Q: What does r²SCAN+rVV10 give for trigonal Sc₅GeTa₁₈S₃₆ [P321]?
A: The volume is 18.6 Å³ per atom.